Simulation summary

When V$_{\mathrm{Hf}}^{0}$ in Fe$_{4}$HfTa [#216] (24-atom simulation cell, with respect to the elemental phases) is calculated with SevenNet-l3i5 (machine-learned potential), the energy of formation is 3.13 eV.
When Pd$_{\mathrm{Al}}^{0}$ (4-fold site) in Al$_{3}$InLa$_{2}$Pd$_{4}$ [#21] (30-atom simulation cell, with respect to the elemental phases) is calculated with HSE06 (remark: doubtful: it includes the strain energy of another functional's geometry), the energy of formation is 0.08 eV.
We ran LAK on a neutral S-on-Se antisite (site 2 of 3) in Hf2Ta2S5Se3 [P3m1] (36-atom cell, from the pure elements) (remark: doubtful: it includes the strain energy of another functional's geometry) and found that its energy of formation is -0.74 eV.
When a neutral Ti vacancy (5-fold site) in BaTi4O6 [P4/mmm] (33-atom cell, from the pure elements) is calculated with HSE06 (remark: doubtful: it includes the strain energy of another functional's geometry), the energy of formation is 3.16 eV.
When V$_{\mathrm{Rh}}^{0}$ in BMgPtRh$_{2}$ [#123] (30-atom simulation cell, with respect to the elemental phases) is calculated with PET-MAD-S 1.6 (machine-learned potential), the energy of formation is 0.91 eV.
We ran HSE06 on V$_{\mathrm{Sn}}^{0}$ in AlSc$_{6}$Sn [#123] (32-atom simulation cell, with respect to the elemental phases) (remark: doubtful: it includes the strain energy of another functional's geometry) and found that its energy of formation is 4.20 eV.
When a neutral Si vacancy in HfGeSi2O8 [Immm] (48-atom cell, from the pure elements) is calculated with PBEsol, the energy of formation is 12.88 eV.
We ran PET-MAD-S 1.6 (machine-learned potential) on V$_{\mathrm{Pt}}^{0}$ (next to 12 Pt) in GePt$_{7}$ [#225] (32-site supercell, μ_Pt at the Pt-rich limit) and found that its energy of formation is 1.03 eV.
We ran SevenNet-0 (machine-learned potential) on Cu$_{\mathrm{i}}^{0}$ in Mg$_{2}$S$_{5}$SeZn$_{4}$ [#8] (36-atom simulation cell, with respect to the elemental phases) and found that its energy of formation is 1.28 eV.
We ran PBEsol on a neutral Zr vacancy (site 2 of 4) in CaPb3Zr4O12 [P1] (40-atom cell, from the pure elements) and found that its energy of formation is 12.89 eV.
We ran SG4 on a neutral Se vacancy (next to 1 Cd and 3 Hg) in CdHgSSe [Cm] (32-atom cell, from the pure elements) (remark: doubtful: it includes the strain energy of another functional's geometry) and found that its energy of formation is 1.56 eV.
When V$_{\mathrm{Ag}}^{0}$ (9-fold site) in Ag$_{4}$Mg$_{6}$Y [#187] (33-atom simulation cell, with respect to the elemental phases) is calculated with rev-vdW-DF2 (remark: doubtful: it includes the strain energy of another functional's geometry), the energy of formation is 0.63 eV.
When a neutral Sb vacancy (site 2 of 2) in In3GaSb4 [C2] (24-atom cell, from the pure elements) is calculated with HSE06 (remark: doubtful: it includes the strain energy of another functional's geometry), the energy of formation is 0.69 eV.
We ran r2SCAN on N$_{\mathrm{i}}^{0}$ in Ir$_{9}$NiTi$_{2}$ [#123] (48-atom simulation cell, with respect to the elemental phases) and found that its energy of formation is 1.40 eV.
We ran PBEsol on V$_{\mathrm{Te}}^{0}$ in AsTeY [#129] (48-atom simulation cell, with respect to the elemental phases) and found that its energy of formation is 1.60 eV.
When V$_{\mathrm{Pt}}^{0}$ in Hf$_{6}$PtSn [#200] (32-atom simulation cell, with respect to the elemental phases) is calculated with SCAN+rVV10 (remark: doubtful: it includes the strain energy of another functional's geometry), the energy of formation is 5.74 eV.
We ran r2SCAN+D3(BJ)-ATM on Pd$_{\mathrm{Sn}}^{0}$ (site 2 of 2) in Pd$_{12}$Sn$_{3}$Ti [#123] (32-atom simulation cell, with respect to the elemental phases) (remark: doubtful: it includes the strain energy of another functional's geometry) and found that its energy of formation is 1.91 eV.
When V$_{\mathrm{As}}^{0}$ (site 2 of 3) in As$_{3}$Ga$_{4}$In$_{4}$Sb$_{5}$ [#25] (32-atom simulation cell, with respect to the elemental phases) is calculated with r2SCAN+D3(BJ), the energy of formation is 2.91 eV.
When Nb$_{\mathrm{Ti}}^{0}$ in C$_{6}$Hf$_{4}$NbTi [#156] (48-atom simulation cell, with respect to the elemental phases) is calculated with HSE06 (remark: doubtful: it includes the strain energy of another functional's geometry), the energy of formation is 0.12 eV.
When V$_{\mathrm{Pt}}^{0}$ (site 5 of 5) in Pt$_{5}$S$_{5}$Se$_{4}$Te [#156] (45-atom simulation cell, with respect to the elemental phases) is calculated with TM (remark: doubtful: it includes the strain energy of another functional's geometry), the energy of formation is 3.01 eV.
When Ga$_{\mathrm{Zn}}^{0}$ (4-fold site) in Ca$_{2}$Ga$_{4}$SiZn$_{3}$ [#115] (30-atom simulation cell, with respect to the elemental phases) is calculated with r2SCAN, the energy of formation is 0.12 eV.
When a neutral Ca vacancy in Ca2Pd3Si [R-3m] (24-atom cell, from the pure elements) is calculated with PET-OMAD-S (machine-learned potential), the energy of formation is 1.67 eV.
When Fe$_{\mathrm{Al}}^{0}$ in AlFe$_{2}$Ga [#225] (32-atom simulation cell, with respect to the elemental phases) is calculated with HSE06 (remark: doubtful: it includes the strain energy of another functional's geometry), the energy of formation is -3.82 eV.
When V$_{\mathrm{O}}^{0}$ (5-fold site) in Cr$_{2}$O$_{8}$Sr$_{3}$ [#166] (26-atom simulation cell, with respect to the elemental phases) is calculated with PBEsol, the energy of formation is 4.21 eV.